DFT results

Q: What does HSE06 give for interstitial Mn in beta-Ga2O3 in C2/m (remark: a lower state may be missing; a further charge may be stable; this method missed its lab check)?
A: The highest stable charge q is 4 e and the lowest value of q among the stable charge states is 0.00 e.

Task: estimate the r²SCAN with HSE06 band edges result for C_i in argutite (GeO2) (remark: a further charge may be stable; a lower state may be missing).
Answer: highest stable charge q 4 e and lowest value of q among the stable charge states 0.00 e

Task: estimate the HSE06 result for P_Si in zircon (ZrSiO4) (remark: this method missed its lab check).
Answer: highest stable charge q 1 e

Task: estimate the HSE06 result for As_Te in trigonal Te in P3121 (remark: this method missed its lab check).
Answer: highest stable charge q 0.00 e and lowest value of q among the stable charge states -1 e